DFT results

[r²SCAN+SOC] Ba2AgSi3 in Fddd (remark: The undoped crystal's own electrons and holes change the coefficient by 10 μV/K or more up to 10¹⁹ per cm³ at 300 K, up to 10²⁰ at 600 K and up to 10²¹ at 900 K, and the second set's often at heavier doping and lower temperature too. Those values, of which some even have their sign reversed, hang on the gap, and on giving electrons and holes the same relaxation time. r2SCAN usually makes a gap too narrow): thermopower S (undoped, a direction, 300 K) = -20 μV/K
[HSE06+SOC] ordered CuIn0.5Ga0.5Se2 in I-42m: Seebeck coefficient α at 600 K without doping = -478 μV/K, Seebeck coefficient α at 900 K without doping = -307 μV/K
[r²SCAN+SOC] diantimony trisulfide in P21/c: S (undoped, highest-σ direction, 900 K) = -51 μV/K, intrinsic Seebeck coefficient along the least conductive principal axis at 900 K = 21 μV/K
[HSE06+SOC] Cu2HgSiSe4 in I-42m: Seebeck coefficient α at 600 K without doping = -514 μV/K, Seebeck coefficient α at 900 K without doping = -343 μV/K
[r²SCAN+SOC] ordered Ba1.5Ca0.5Ge in Ibam (remark: The undoped crystal's own electrons and holes change the coefficient by 10 μV/K or more up to 10¹⁸ per cm³ at 300 K, up to 10¹⁹ at 600 K and up to 10²⁰ at 900 K, and the second set's often at heavier doping and lower temperature too. Those values, of which some even have their sign reversed, hang on the gap, and on giving electrons and holes the same relaxation time. r2SCAN usually makes a gap too narrow. HSE06 gives these bands a gap of 0.33 eV): intrinsic b-axis thermopower at 300 K = 6 μV/K, intrinsic b-axis thermopower at 900 K = 59 μV/K
[HSE06+SOC] ordered W0.5Mo0.5Se2 in P-3m1: thermopower S (undoped, a direction, 600 K) = 82 μV/K, thermopower S (undoped, c direction, 600 K) = -1058 μV/K, thermopower S (undoped, c direction, 900 K) = -568 μV/K
[r²SCAN+SOC] SrYCuSe2S in Cmcm: Seebeck coefficient α at 600 K without doping = -400 μV/K
[r²SCAN+SOC] ZnAl2B28 in P1 (remark: The undoped crystal's own electrons and holes change the coefficient by 10 μV/K or more up to 10¹⁹ per cm³ at 900 K, and the second set's often at heavier doping and lower temperature too. Those values hang on the gap, and on giving electrons and holes the same relaxation time. r2SCAN usually makes a gap too narrow. HSE06 gives these bands a gap of 1.27 eV): S (undoped, highest-σ direction, 600 K) = 11 μV/K, S (undoped, highest-σ direction, 900 K) = -3 μV/K
[r²SCAN+SOC] Y4C7 in P21/c (remark: The undoped crystal's own electrons and holes change the coefficient by 10 μV/K or more up to 10¹⁹ per cm³ at 900 K, and the second set's often at heavier doping and lower temperature too. Those values hang on the gap, and on giving electrons and holes the same relaxation time. r2SCAN usually makes a gap too narrow. HSE06 gives these bands a gap of 1.19 eV): Seebeck coefficient α at 600 K without doping = 8 μV/K
[HSE06+SOC] silver metagermanate in P212121: Seebeck coefficient α at 600 K without doping = -819 μV/K
[HSE06+SOC] Ba3Al2P4 in Pnma: intrinsic b-axis thermopower at 900 K = -356 μV/K
[r²SCAN+SOC] C14H12CdN8S2 in P-1 (remark: The holes are so heavy that they may hop rather than move in bands, which the calculation assumes): Seebeck coefficient α at 900 K without doping = -926 μV/K
[r²SCAN+SOC] diantimony triselenide in C2/m (remark: The undoped crystal's own electrons and holes change the coefficient by 10 μV/K or more up to 10¹⁸ per cm³ at 600 K and up to 10¹⁹ at 900 K, and the second set's often at heavier doping and lower temperature too. Those values, of which some even have their sign reversed, hang on the gap, and on giving electrons and holes the same relaxation time. r2SCAN usually makes a gap too narrow. HSE06 gives these bands a gap of 0.75 eV): undoped Seebeck coefficient along the second-best conducting direction at 900 K = -145 μV/K
[HSE06+SOC] Cu2ZrTe2Se in C2/m: intrinsic Seebeck coefficient along the least conductive principal axis at 300 K = -138 μV/K
[HSE06+SOC] LiB6C in Amm2: Seebeck coefficient α at 900 K without doping = -342 μV/K
[r²SCAN+SOC] Sr3P14 in P21/c: Seebeck coefficient α at 900 K without doping = -588 μV/K
[r²SCAN+SOC] Si2Te in Cmcm (remark: The undoped crystal's own electrons and holes change the coefficient by 10 μV/K or more up to 10²⁰ per cm³ at 300 K, up to 10²⁰ at 600 K and up to 10²⁰ at 900 K, and the second set's often at heavier doping and lower temperature too. Those values, of which some even have their sign reversed, hang on the overlap, and on giving electrons and holes the same relaxation time. r2SCAN can close a real gap. HSE06 gives these bands a gap of 0.05 eV): Seebeck coefficient α at 600 K without doping = -9 μV/K
[HSE06+SOC] AgCu2VSe4 in P-42m: Seebeck coefficient α at 900 K without doping = 703 μV/K
[r²SCAN+SOC] Y3CuGeSe7 in P63: thermopower S (undoped, a direction, 600 K) = -59 μV/K, thermopower S (undoped, c direction, 600 K) = -1132 μV/K
[HSE06+SOC] tetraindium tritelluride in Pnnm: intrinsic b-axis thermopower at 900 K = -9 μV/K
[r²SCAN+SOC] BiSbTe2S in R3m (remark: The undoped crystal's own electrons and holes change the coefficient by 10 μV/K or more up to 10¹⁸ per cm³ at 300 K, up to 10¹⁹ at 600 K and up to 10²⁰ at 900 K, and the second set's often at heavier doping and lower temperature too. Those values hang on the gap, and on giving electrons and holes the same relaxation time. r2SCAN usually makes a gap too narrow. HSE06 gives these bands a gap of 0.05 eV): thermopower S (undoped, a direction, 900 K) = -44 μV/K
[r²SCAN+SOC] ScSbSe3 in R3m (remark: The undoped crystal's own electrons and holes change the coefficient by 10 μV/K or more up to 10¹⁸ per cm³ at 900 K, and the second set's often at heavier doping and lower temperature too. Those values hang on the gap, and on giving electrons and holes the same relaxation time. r2SCAN usually makes a gap too narrow. HSE06 gives these bands a gap of 0.98 eV): thermopower S (undoped, a direction, 900 K) = 27 μV/K
[HSE06+SOC] Ba2ZnZrS5 in Cmc21: thermopower S (undoped, c direction, 900 K) = -432 μV/K
[HSE06+SOC] cadmium monoxide in P3m1: thermopower S (undoped, a direction, 600 K) = -707 μV/K, thermopower S (undoped, a direction, 900 K) = -466 μV/K, thermopower S (undoped, c direction, 600 K) = -835 μV/K, thermopower S (undoped, c direction, 900 K) = -555 μV/K